Relaxed structures from a DFT study of Os on In's site in In2O3 (Ia-3)

They can include metastable forms and reference structures, such as a clean host or a free molecule. Learned potentials proposed many of the starting structures, and made any amorphous part.

A periodic cell (In63O96Os, charge +1, net moment 2 μB), relaxed in HSE06:
160
Lattice="0 -10.157 -10.157 0 -10.157 10.157 -10.157 0 10.157" pbc="T T T"
In -2.193 -10.168 -7.612
O -0.968 -11.585 -6.446
O -1.411 -8.812 -6.08
In -2.543 -12.359 -5.077
In 0.001 -5.079 -5.079
O -1.419 -13.894 -4.108
O -3.652 -8.814 -4.117
O -4.108 -11.577 -3.735
O -1.345 -11.132 -3.671
O -0.968 -6.499 -3.739
In -2.197 -15.244 -2.544
In -2.882 -10.157 -2.544
In -2.194 -5.079 -2.545
In -5.072 -12.706 -2.203
O -3.73 -14.272 -1.419
O -6.438 -11.137 -1.429
O -1.344 -9.186 -1.424
O -0.969 -13.844 -1.346
O -4.108 -8.741 -1.349
O -0.956 -3.646 -1.345
O -1.417 -16.637 -0.973
O -3.668 -11.506 -0.971
O -1.416 -6.414 -0.971
In -0.003 -15.244 0.005
In -2.54 -13.043 0
In -7.614 -12.344 -0.031
In -5.079 -10.158 -0.007
In 0.001 -10.157 -0.001
In -2.537 -7.961 -0.005
In -5.078 -5.079 -0.001
In -2.527 -2.873 -0.018
Os 0.001 0 -0.001
O -1.343 -1.267 0.894
O -3.652 -16.576 0.978
O -1.421 -11.503 0.969
O -6.499 -8.813 0.958
O -3.654 -6.418 0.968
O -0.898 -19.002 1.299
O -4.12 -13.804 1.341
O -6.111 -11.57 1.346
O -8.906 -11.001 1.295
O -0.968 -8.732 1.342
O -4.097 -3.646 1.337
O -1.349 -14.269 1.416
O -3.739 -9.19 1.414
O -6.427 -6.053 1.422
O -1.347 -4.068 1.413
In -0.001 -12.697 2.195
In -5.072 -7.613 2.192
In -0.003 -2.542 2.19
In -2.886 -15.228 2.545
In -2.195 -10.156 2.536
In -7.274 -10.131 2.527
In -2.884 -5.07 2.536
In -5.091 -12.692 2.881
In -10.14 -7.634 2.879
In 0 -7.611 2.88
In -5.084 -2.543 2.884
O -1.338 -16.216 3.646
O -4.108 -16.652 3.736
O -6.423 -14.261 3.661
O -9.182 -13.807 3.729
O -0.972 -11.575 3.739
O -3.742 -11.126 3.652
O -8.808 -9.206 3.652
O -6.047 -8.731 3.73
O -4.104 -6.498 3.732
O -1.342 -6.039 3.652
O -6.424 -4.107 3.658
O -3.731 -0.977 3.655
O -3.661 -13.888 4.105
O -6.513 -11.492 4.096
O -1.418 -8.808 4.104
O -8.734 -6.432 4.106
O -3.659 -3.736 4.106
In -2.536 -17.43 5.071
In -5.076 -15.233 5.081
In -7.615 -13.04 5.084
In -2.545 -12.351 5.072
In -10.154 -10.163 5.079
In -5.078 -10.157 5.078
In -0.002 -10.151 5.076
In -7.611 -7.964 5.083
In -2.541 -7.274 5.072
In -5.08 -5.082 5.075
In 0.001 -5.079 5.078
In -7.62 -2.884 5.085
In -5.078 0 5.078
O -6.496 -16.579 6.05
O -1.422 -13.883 6.05
O -8.738 -11.506 6.051
O -3.643 -8.823 6.06
O -6.494 -6.426 6.051
O -6.052 -13.816 6.424
O -4.109 -11.584 6.425
O -9.184 -8.74 6.417
O -0.974 -6.507 6.427
O -6.048 -3.662 6.42
O -6.425 -19.338 6.501
O -3.732 -16.207 6.497
O -8.814 -14.276 6.504
O -1.348 -11.108 6.504
O -6.414 -9.189 6.504
O -3.733 -6.054 6.495
O -8.818 -4.098 6.509
In -5.072 -17.771 7.272
In -10.156 -12.704 7.275
In -0.016 -12.681 7.276
In -5.064 -7.623 7.274
In -7.272 -15.244 7.62
In -7.961 -10.159 7.62
In -2.882 -10.184 7.629
In -7.27 -5.087 7.61
In -10.153 -17.772 7.966
In -5.084 -12.702 7.964
In -10.155 -7.617 7.96
O -8.809 -16.247 8.743
O -3.729 -14.262 8.734
O -6.417 -11.125 8.741
O -8.807 -6.045 8.739
O -6.058 -16.668 8.819
O -9.188 -11.582 8.813
O -4.045 -8.744 8.81
O -6.036 -6.511 8.814
O -1.25 -9.314 8.861
O -9.258 -1.313 8.856
O -6.502 -13.897 9.188
O -3.657 -11.502 9.198
O -8.735 -8.811 9.186
O -6.504 -3.738 9.178
O -8.812 -19.047 9.262
In -7.629 -17.441 10.174
In -7.619 -12.354 10.16
In -5.077 -10.157 10.163
In -2.542 -7.97 10.187
In -7.615 -7.271 10.155
In -10.153 -5.07 10.15
In -5.078 -5.079 10.156
O -8.74 -13.9 11.127
O -6.488 -8.808 11.126
O -8.739 -3.678 11.129
O -9.199 -16.668 11.501
O -6.048 -11.574 11.505
O -9.187 -6.47 11.502
O -8.812 -11.129 11.58
O -3.718 -9.178 11.584
O -6.425 -6.042 11.575
In -5.083 -7.609 12.359
In -7.962 -15.236 12.701
In -7.274 -10.158 12.699
In -7.958 -5.071 12.7
O -8.811 -9.183 13.826
O -9.188 -13.815 13.895
O -6.048 -8.737 13.891
O -6.504 -11.5 14.273
O -8.737 -6.42 14.264
In -7.613 -7.955 15.233
O -8.745 -11.502 16.235
O -9.188 -8.729 16.602
In -7.963 -10.146 17.768
